Computed values

LAK with a full core hole on r2SCAN geometries run on amorphous InGaZnO4 with a low mass density of 4.75 g cm⁻³, O atom (neighbours Ga at 1.83 Å (which has 4 O), Ga at 1.96 Å (5 O), In at 2.10 Å (6 O)), no defects, quench #6, broadening = 1 eV, energy calibrated to expt. ZnO peak (remark: not checked against measurements; a learned potential made the glass) finished: cross section at the 1st of 3 maxima in the O K-edge NEXAFS spectrum = 0.96 Mb, X-ray absorption cross-section σ at the 2nd of 3 O K-edge peaks = 0.74 Mb, peak absorption cross section σ_peak at the oxygen K edge (3rd peak out of 3) = 0.57 Mb
r2SCAN with a full core hole run on amorphous Ga-Zn-O with Ga:Zn = 1:2, O atom (neighbours Ga at 1.89 Å (which has 3 O), Ga at 1.89 Å (5 O), Zn at 1.96 Å (4 O); 3.18 Å from the defect) at an O vacancy (charge 0; the missing O was bonded to 2 Ga and 1 Zn; nearest metals Zn at 1.5 Å, Ga at 1.9 Å, Ga at 2.4 Å, Ga at 2.9 Å and Zn at 3.2 Å), spectrum broadened by 1 eV, photon energies calibrated using the experimental ZnO peak (remark: not checked against measurements; a learned potential made the glass; includes a lasting rearrangement of the glass) finished: cross section at the 1st of 3 maxima in the O K-edge NEXAFS spectrum = 0.99 Mb, X-ray absorption cross-section σ at the 2nd of 3 O K-edge peaks = 1.00 Mb, peak absorption cross section σ_peak at the oxygen K edge (3rd peak out of 3) = 0.45 Mb
r2SCAN with a full core hole run on amorphous In-Ga-O with In:Ga = 1:5, O atom (neighbours Ga at 1.79 Å (which has 4 O), In at 2.00 Å (4 O); 2.5 Å from the defect) at an O vacancy (charge +2; the missing O was bonded to 4 Ga; nearest metals Ga at 2.2 Å, Ga at 2.3 Å, Ga at 3.1 Å, Ga at 3.1 Å and Ga at 3.1 Å), spectrum broadened by 1 eV, photon energies calibrated using the experimental ZnO peak (remark: not checked against measurements; a learned potential made the glass; includes a lasting rearrangement of the glass) finished: cross section at the 1st of 4 maxima in the O K-edge NEXAFS spectrum = 0.50 Mb, X-ray absorption cross-section σ at the 2nd of 4 O K-edge peaks = 0.73 Mb, peak absorption cross section σ_peak at the oxygen K edge (3rd peak out of 4) = 0.70 Mb, peak absorption cross section σ_peak at the oxygen K edge (4th peak out of 4) = 0.72 Mb
r2SCAN with half a core hole run on amorphous Ga-Zn-O with Ga:Zn = 1:1, O atom (neighbours Ga at 1.85 Å (which has 3 O), Ga at 1.88 Å (4 O), Zn at 1.92 Å (3 O); 2.8 Å from the defect) at an O vacancy (charge 0; the missing O was bonded to 2 Ga and 2 Zn; nearest metals Zn at 1.7 Å, Ga at 1.8 Å, Ga at 1.8 Å, Zn at 2.6 Å and Zn at 3.1 Å), spectrum broadened by 1 eV, photon energies calibrated using the experimental ZnO peak (remark: not checked against measurements; a learned potential made the glass) finished: cross section at the 1st of 4 maxima in the O K-edge NEXAFS spectrum = 0.98 Mb, X-ray absorption cross-section σ at the 2nd of 4 O K-edge peaks = 0.96 Mb, peak absorption cross section σ_peak at the oxygen K edge (3rd peak out of 4) = 0.66 Mb, peak absorption cross section σ_peak at the oxygen K edge (4th peak out of 4) = 0.55 Mb
LAK with a full core hole on r2SCAN geometries run on amorphous In-Zn-O with In:Zn = 1:2, O atom (neighbours Zn at 1.91 Å (which has 3 O), Zn at 1.95 Å (4 O), Zn at 2.00 Å (4 O), Zn at 2.07 Å (5 O); 2.73 Å from the defect) at an O vacancy (charge 0; the missing O was bonded to 1 In and 3 Zn; nearest metals In at 1.9 Å, Zn at 2.0 Å, Zn at 2.5 Å, Zn at 2.6 Å and Zn at 3.3 Å), spectrum broadened by 1 eV, photon energies calibrated using the experimental ZnO peak (remark: not checked against measurements; a learned potential made the glass; the structure isn't a minimum in HSE06; includes a lasting rearrangement of the glass) finished: cross section at the 1st of 3 maxima in the O K-edge NEXAFS spectrum = 1.02 Mb, X-ray absorption cross-section σ at the 2nd of 3 O K-edge peaks = 0.95 Mb, peak absorption cross section σ_peak at the oxygen K edge (3rd peak out of 3) = 0.53 Mb
r2SCAN with a full core hole run on In-Ga-Zn oxide (amorphous, 1:1:2 metal atomic ratio), O atom (neighbours Zn at 1.82 Å (which has 4 O), Zn at 1.91 Å (4 O), In at 2.14 Å (6 O)), no defects, quench #8, broadening = 1 eV, energy calibrated to expt. ZnO peak (remark: not checked against measurements; a learned potential made the glass) finished: cross section at the 1st of 6 maxima in the O K-edge NEXAFS spectrum = 0.87 Mb, X-ray absorption cross-section σ at the 2nd of 6 O K-edge peaks = 0.79 Mb, peak absorption cross section σ_peak at the oxygen K edge (3rd peak out of 6) = 0.97 Mb, peak absorption cross section σ_peak at the oxygen K edge (4th peak out of 6) = 0.56 Mb, peak absorption cross section σ_peak at the oxygen K edge (5th peak out of 6) = 0.40 Mb, peak absorption cross section σ_peak at the oxygen K edge (6th peak out of 6) = 0.46 Mb
r2SCAN with a full core hole run on amorphous Ga-Zn-O with Ga:Zn = 1:5, O atom (neighbours Ga at 1.84 Å (which has 4 O), Zn at 1.88 Å (4 O), Zn at 1.91 Å (4 O)), no defects, quench #4, broadening = 1 eV, energy calibrated to expt. ZnO peak (remark: not checked against measurements; a learned potential made the glass) finished: cross section at the 1st of 2 maxima in the O K-edge NEXAFS spectrum = 0.82 Mb, X-ray absorption cross-section σ at the 2nd of 2 O K-edge peaks = 1.16 Mb
r2SCAN with half a core hole run on amorphous Ga-Zn oxide (Ga:Zn = 2:1), O atom (neighbours Ga at 1.79 Å (which has 4 O), Zn at 1.90 Å (4 O), Ga at 1.96 Å (5 O)), defect-free, quenched sample 1, 1 eV broadening, energy scale calibrated to ZnO's measured peak (remark: not checked against measurements; a learned potential made the glass) finished: cross section at the 1st of 4 maxima in the O K-edge NEXAFS spectrum = 0.98 Mb, X-ray absorption cross-section σ at the 2nd of 4 O K-edge peaks = 0.81 Mb, peak absorption cross section σ_peak at the oxygen K edge (3rd peak out of 4) = 1.09 Mb, peak absorption cross section σ_peak at the oxygen K edge (4th peak out of 4) = 0.75 Mb
r2SCAN with a full core hole run on amorphous In-Zn-O with In:Zn = 1:1, O atom (neighbours Zn at 1.98 Å (which has 4 O), Zn at 2.00 Å (4 O), In at 2.10 Å (4 O), In at 2.39 Å (6 O)), no defects, quench #6, broadening = 1 eV, energy calibrated to expt. ZnO peak (remark: not checked against measurements; a learned potential made the glass) finished: cross section at the 1st of 4 maxima in the O K-edge NEXAFS spectrum = 1.10 Mb, X-ray absorption cross-section σ at the 2nd of 4 O K-edge peaks = 0.93 Mb, peak absorption cross section σ_peak at the oxygen K edge (3rd peak out of 4) = 0.56 Mb, peak absorption cross section σ_peak at the oxygen K edge (4th peak out of 4) = 0.49 Mb
r2SCAN with a full core hole run on amorphous In-Zn-O with In:Zn = 1:5, mean spectrum of 8 random O atoms, no defects, quench #5, broadening = 1 eV, energy calibrated to expt. ZnO peak (remark: not checked against measurements; a learned potential made the glass) finished: cross section at the 1st of 2 maxima in the O K-edge NEXAFS spectrum = 0.94 Mb, X-ray absorption cross-section σ at the 2nd of 2 O K-edge peaks = 0.92 Mb
r2SCAN with a full core hole run on In-Ga-Zn oxide (amorphous, 1:4:1 metal atomic ratio), O atom (neighbours Ga at 1.89 Å (which has 4 O), Ga at 1.98 Å (4 O), Ga at 1.98 Å (4 O), In at 2.57 Å (5 O); 2.51 Å from the defect) at an O vacancy (charge +2; the missing O was bonded to 2 In and 1 Ga; nearest metals Ga at 2.2 Å, In at 2.5 Å, In at 2.6 Å, Ga at 3.1 Å and In at 3.4 Å), spectrum broadened by 1 eV, photon energies calibrated using the experimental ZnO peak (remark: not checked against measurements; a learned potential made the glass) finished: cross section at the 1st of 2 maxima in the O K-edge NEXAFS spectrum = 1.34 Mb, X-ray absorption cross-section σ at the 2nd of 2 O K-edge peaks = 1.09 Mb
r2SCAN with a full core hole run on In-Ga-Zn oxide (amorphous, 5:1:6 metal atomic ratio), O atom (neighbours Zn at 2.04 Å (which has 4 O), In at 2.11 Å (6 O), In at 2.30 Å (6 O), In at 2.36 Å (6 O)), no defects, quench #7, broadening = 1 eV, energy calibrated to expt. ZnO peak (remark: not checked against measurements; a learned potential made the glass) finished: cross section at the 1st of 2 maxima in the O K-edge NEXAFS spectrum = 1.34 Mb, X-ray absorption cross-section σ at the 2nd of 2 O K-edge peaks = 0.66 Mb
LAK with a full core hole on r2SCAN geometries run on amorphous In-Ga-O with In:Ga = 2:1, O atom (neighbours Ga at 1.91 Å (which has 4 O), In at 2.12 Å (5 O), In at 2.21 Å (5 O), In at 2.31 Å (6 O); 2.32 Å from the defect) at an O vacancy (charge 0; the missing O was bonded to 4 In; nearest metals In at 1.7 Å, In at 1.9 Å, In at 2.3 Å, In at 2.4 Å and Ga at 3.5 Å), spectrum broadened by 1 eV, photon energies calibrated using the experimental ZnO peak (remark: not checked against measurements; a learned potential made the glass; it may ionize in a larger cell) finished: cross section at the 1st of 3 maxima in the O K-edge NEXAFS spectrum = 0.95 Mb, X-ray absorption cross-section σ at the 2nd of 3 O K-edge peaks = 0.66 Mb, peak absorption cross section σ_peak at the oxygen K edge (3rd peak out of 3) = 0.74 Mb
r2SCAN with half a core hole run on In-Ga-Zn oxide (amorphous, 2:3:1 metal atomic ratio), O atom (neighbours Ga at 1.86 Å (which has 4 O), Ga at 2.06 Å (6 O), In at 2.20 Å (5 O), In at 2.23 Å (5 O)), no defects, quench #4, broadening = 1 eV, energy calibrated to expt. ZnO peak (remark: not checked against measurements; a learned potential made the glass) finished: cross section at the 1st of 3 maxima in the O K-edge NEXAFS spectrum = 1.27 Mb, X-ray absorption cross-section σ at the 2nd of 3 O K-edge peaks = 0.86 Mb, peak absorption cross section σ_peak at the oxygen K edge (3rd peak out of 3) = 0.97 Mb
r2SCAN with a full core hole run on amorphous In-Ga-Zn oxide (In:Ga:Zn = 10:1:1), O atom (neighbours In at 2.04 Å (which has 5 O), In at 2.07 Å (5 O), In at 2.10 Å (5 O)), defect-free, quenched sample 4, 1 eV broadening, energy scale calibrated to ZnO's measured peak (remark: not checked against measurements; a learned potential made the glass) finished: cross section at the 1st of 3 maxima in the O K-edge NEXAFS spectrum = 0.88 Mb, X-ray absorption cross-section σ at the 2nd of 3 O K-edge peaks = 0.84 Mb, peak absorption cross section σ_peak at the oxygen K edge (3rd peak out of 3) = 0.35 Mb
LAK with a full core hole on r2SCAN geometries run on In-Ga-Zn oxide (amorphous, 2:1:3 metal atomic ratio), O atom (neighbours Ga at 1.98 Å (which has 5 O), Zn at 2.02 Å (6 O), In at 2.22 Å (5 O), In at 2.30 Å (6 O)), no defects, quench #3, broadening = 1 eV, energy calibrated to expt. ZnO peak (remark: not checked against measurements; a learned potential made the glass) finished: cross section at the 1st of 3 maxima in the O K-edge NEXAFS spectrum = 0.83 Mb, X-ray absorption cross-section σ at the 2nd of 3 O K-edge peaks = 0.99 Mb, peak absorption cross section σ_peak at the oxygen K edge (3rd peak out of 3) = 0.68 Mb
r2SCAN with half a core hole run on amorphous In-Ga oxide (In:Ga = 1:1), O atom (neighbours Ga at 1.88 Å (which has 4 O), Ga at 1.91 Å (4 O), In at 2.18 Å (5 O), In at 2.26 Å (5 O)), defect-free, quenched sample 8, 1 eV broadening, energy scale calibrated to ZnO's measured peak (remark: not checked against measurements; a learned potential made the glass) finished: cross section at the 1st of 2 maxima in the O K-edge NEXAFS spectrum = 1.28 Mb, X-ray absorption cross-section σ at the 2nd of 2 O K-edge peaks = 0.86 Mb
r2SCAN with half a core hole run on In-Ga-Zn oxide (amorphous, 3:1:2 metal atomic ratio), O atom (neighbours Ga at 1.83 Å (which has 4 O), In at 2.11 Å (5 O), Zn at 2.18 Å (4 O), In at 2.33 Å (6 O); 1.65 Å from the defect) at an O vacancy (charge +2; the missing O was bonded to 1 In, 2 Ga and 1 Zn; nearest metals Zn at 2.2 Å, Ga at 2.3 Å, Ga at 2.4 Å, In at 2.5 Å and Zn at 3.4 Å), spectrum broadened by 1 eV, photon energies calibrated using the experimental ZnO peak (remark: not checked against measurements; a learned potential made the glass) finished: cross section at the 1st of 3 maxima in the O K-edge NEXAFS spectrum = 1.07 Mb, X-ray absorption cross-section σ at the 2nd of 3 O K-edge peaks = 1.28 Mb, peak absorption cross section σ_peak at the oxygen K edge (3rd peak out of 3) = 0.53 Mb
LAK with a full core hole on r2SCAN geometries run on In-Ga-Zn oxide (amorphous, 3:2:1 metal atomic ratio), O atom (neighbours Ga at 1.88 Å (which has 5 O), Zn at 1.98 Å (4 O), In at 2.12 Å (6 O), Ga at 2.22 Å (5 O)), no defects, quench #4, broadening = 1 eV, energy calibrated to expt. ZnO peak (remark: not checked against measurements; a learned potential made the glass) finished: cross section at the 1st of 3 maxima in the O K-edge NEXAFS spectrum = 1.17 Mb, X-ray absorption cross-section σ at the 2nd of 3 O K-edge peaks = 0.80 Mb, peak absorption cross section σ_peak at the oxygen K edge (3rd peak out of 3) = 0.52 Mb
LAK with a full core hole on r2SCAN geometries run on amorphous In-Ga-Zn oxide (In:Ga:Zn = 1:2:1), O atom (neighbours Ga at 1.80 Å (which has 4 O), In at 2.09 Å (5 O), In at 2.25 Å (6 O)), defect-free, quenched sample 7, 1 eV broadening, energy scale calibrated to ZnO's measured peak (remark: not checked against measurements; a learned potential made the glass) finished: cross section at the 1st of 2 maxima in the O K-edge NEXAFS spectrum = 0.87 Mb, X-ray absorption cross-section σ at the 2nd of 2 O K-edge peaks = 1.06 Mb
r2SCAN with half a core hole run on amorphous In-Ga oxide (In:Ga = 3:1), O atom (neighbours Ga at 2.02 Å (which has 5 O), In at 2.19 Å (5 O), In at 2.30 Å (6 O), In at 2.37 Å (6 O)), defect-free, quenched sample 6, 1 eV broadening, energy scale calibrated to ZnO's measured peak (remark: not checked against measurements; a learned potential made the glass) finished: cross section at the 1st of 4 maxima in the O K-edge NEXAFS spectrum = 1.26 Mb, X-ray absorption cross-section σ at the 2nd of 4 O K-edge peaks = 0.87 Mb, peak absorption cross section σ_peak at the oxygen K edge (3rd peak out of 4) = 0.62 Mb, peak absorption cross section σ_peak at the oxygen K edge (4th peak out of 4) = 0.53 Mb
r2SCAN with half a core hole run on a-In2O3, O atom (of a hydroxyl; neighbours In at 2.17 Å (which has 6 O), In at 2.21 Å (5 O), In at 2.38 Å (6 O); H at 0.971 Å; 0.97 Å from the defect) at interstitial H (charge +1; as a hydroxyl; nearest metals In at 2.7 Å, In at 2.7 Å, In at 2.7 Å, In at 3.2 Å and In at 3.8 Å), spectrum broadened by 1 eV, photon energies calibrated using the experimental ZnO peak (remark: not checked against measurements; a learned potential made the glass; the structure isn't a minimum in HSE06) finished: cross section at the 1st of 3 maxima in the O K-edge NEXAFS spectrum = 1.15 Mb, X-ray absorption cross-section σ at the 2nd of 3 O K-edge peaks = 1.16 Mb, peak absorption cross section σ_peak at the oxygen K edge (3rd peak out of 3) = 0.65 Mb
r2SCAN with half a core hole run on In-Ga-Zn oxide (amorphous, 2:1:1 metal atomic ratio), O atom (neighbours Zn at 2.07 Å (which has 4 O), In at 2.15 Å (5 O), In at 2.26 Å (5 O), In at 2.35 Å (6 O)), no defects, quench #5, broadening = 1 eV, energy calibrated to expt. ZnO peak (remark: not checked against measurements; a learned potential made the glass) finished: cross section at the 1st of 4 maxima in the O K-edge NEXAFS spectrum = 1.04 Mb, X-ray absorption cross-section σ at the 2nd of 4 O K-edge peaks = 1.19 Mb, peak absorption cross section σ_peak at the oxygen K edge (3rd peak out of 4) = 0.40 Mb, peak absorption cross section σ_peak at the oxygen K edge (4th peak out of 4) = 0.40 Mb
r2SCAN with half a core hole run on amorphous In-Ga-Zn oxide (In:Ga:Zn = 1:3:6), O atom (neighbours Ga at 1.85 Å (which has 5 O), Zn at 1.93 Å (4 O), Ga at 1.96 Å (5 O)), defect-free, quenched sample 5, 1 eV broadening, energy scale calibrated to ZnO's measured peak (remark: not checked against measurements; a learned potential made the glass) finished: cross section at the 1st of 3 maxima in the O K-edge NEXAFS spectrum = 0.94 Mb, X-ray absorption cross-section σ at the 2nd of 3 O K-edge peaks = 1.06 Mb, peak absorption cross section σ_peak at the oxygen K edge (3rd peak out of 3) = 0.46 Mb